Calculated properties

With rev-vdW-DF2//r²SCAN+rVV10, we obtain for an inhibitor layer of pinacolborane (bound by HBpin → HBpin*) on bare TiN(100) (1.78 nm² cell) (remark: r2SCAN+rVV10 missed its lab check on layers' densities and losses; its electronic state is in doubt) a stepwise reaction energy per added molecule for a coverage increase from 0 to 0.6 molecules/nm² of -1.41 eV.
With RPBE//r²SCAN+rVV10, we obtain for an inhibitor layer of 1,2-ethanedithiol (bound by ethanedithiol → C2H5S2* + ½ H2) on bare tungsten(110) (1.48 nm² supercell) (remark: r2SCAN+rVV10 missed its lab check on layers' densities and losses) a stepwise reaction energy per added molecule for a coverage increase from 0 to 0.7 molecules/nm² of -2.27 eV.
With RPBE//r²SCAN+rVV10, we obtain for an inhibitor layer of (dimethylamino)trimethylsilane (bound by SiMe3(NMe2) → SiC5H14N* + ½ H2) on distorted cubic TaN(100), bare (1.54 nm² supercell) (remark: r2SCAN+rVV10 missed its lab check on layers' densities and losses; its electronic state is in doubt) a stepwise reaction energy per added molecule for a coverage increase from 0 to 0.6 molecules/nm² of 0.09 eV.
With rev-vdW-DF2//r²SCAN+rVV10, we obtain for an inhibitor layer of (3-aminopropyl)triethoxysilane (bound by APTES + H* → SiC7H18NO2* + C2H6O) on amorphous HfO2 surface with an OH density of 6.7 nm⁻² (1.19 nm² supercell) (remark: r2SCAN+rVV10 missed its lab check on layers' densities and losses; one patch of a glass that a learned potential made) a stepwise reaction energy per added molecule for a coverage increase from 0 to 0.8 molecules/nm² of -1.63 eV.
With rev-vdW-DF2//r²SCAN+rVV10, we obtain for an inhibitor layer of (dimethylamino)trimethylsilane (bound by SiMe3(NMe2) → SiC5H14N* + ½ H2) on bare ruthenium(10-10) (0.92 nm² supercell) (remark: r2SCAN+rVV10 missed its lab check on layers' densities and losses; its electronic state is in doubt) a stepwise reaction energy per added molecule for a coverage increase from 0 to 1.1 molecules/nm² of -1.53 eV.
With optB88-vdW//r²SCAN+rVV10, we obtain for an inhibitor layer of aniline (bound by aniline → C6H6N* + ½ H2) on O-precovered Mo(110) (θ = 0.5 ML, threefold hollows, 2×1 structure) (1.82 nm² supercell) (remark: r2SCAN+rVV10 missed its lab check on layers' densities and losses) a stepwise reaction energy per added molecule for a coverage increase from 0 to 0.6 molecules/nm² of -1.28 eV.